CoNi6Al in P4/mmm
functional: r²SCAN
mean energy of a set of vacancies: 1.59 eV